First-principles data

C26H34N4 (P-1), at 3 GPa; HSE06+D3; maximum first-shell H–neighbour separation r_max: 1.102 angstrom; change in cell volume: -13.85 %